Calculated properties

Crystal  Space group  Method  Remark  Magnetic moment [μB/atom]  expt.
hexagonal Zr5Ge3 (zirconium germanide)  P6_3/mcm, no. 193  PBEsol  -  0.00  -
C15 LaRh2  -  AM05  -  0.00  -
bcc Cs  -  r2SCAN+D4  -  0.00  -
copper metaborate CuB2O4  -  r2SCAN+D3  -  0.10  -
monoclinic KEuPSe4  P2_1/m, no. 11  r2SCAN+D4  -  1.00  -
schreibersite (Fe3P)  -  r2SCAN  -  1.74  saturation moment per atom = 1.38 μB
Heusler Co2TiGa  -  PBE+D3  -  0.25  saturation moment per atom = 0.188 μB (L2_1)
tetragonal Mn3O4 (manganese oxide)  I4_1/amd, no. 141  B3LYP  in its own antiferromagnetic order  0.00  saturation moment per atom = 0.264 μB (body-centred tetragonal, 0 K)
mullite-type BiMn2O5  -  HSEsol  in its own antiferromagnetic order  0.00  -
monoclinic K2EuGeSe5  P2_1/c, no. 14  optB88-vdW  in its own antiferromagnetic order  0.00  -
tenorite (CuO)  -  r2SCAN0  in its own antiferromagnetic order  0.00  -
FeAl2O4 spinel  -  r2SCAN0  in its own antiferromagnetic order  0.00  -
tetragonal LuNi2B2C  I4/mmm, no. 139  MS2  -  0.00  -
BaMn2Sb2  I4/mmm  AM05  in its own antiferromagnetic order  0.00  -
monoclinic CuCd(SeO3)2  P2_1/c, no. 14  vdW-DF2  in its own antiferromagnetic order  0.00  -
D03-ordered Fe3Al  -  BEEF-vdW  -  1.60  saturation moment per atom = 1.3 μB